formula	symmetry	theory	in-plane ρ0 × λ (⊥ c) [10⁻¹⁶ Ω m²]	out-of-plane (c-axis) ρλ product [10⁻¹⁶ Ω m²]
D022 VNi3	I4/mmm	PBE	11.97	12.22